compound; symmetry; functional; result
Sr2FeWO6; P21/c; r²SCAN+U; "mean Bader charge (Sr) 1.64 e; mean Bader charge (Fe) 1.52 e; mean Bader charge (W) 3.16 e; mean Bader charge (O) -1.33 e"
SrRu2Ge2; I4/mmm; r²SCAN; "mean Bader charge (Sr) 1.41 e; mean Bader charge (Ru) -0.54 e; mean Bader charge (Ge) -0.17 e"
CaScAl2; P4/mmm; r²SCAN; "mean Bader charge (Ca) 1.24 e; mean Bader charge (Sc) 1.32 e; mean Bader charge (Al) -1.28 e"
tetragonal AlLaPd2Zn; P4/nmm; r²SCAN; "mean Bader charge (La) 1.59 e; mean Bader charge (Pd) -1.58 e; mean Bader charge (Zn) 0.07 e; mean Bader charge (Al) 1.51 e"